Sn (110) (I41/amd) deposited on B4C (010) (Cm) by r2SCAN+rVV10 → shortest distance across the interface 2.23 Å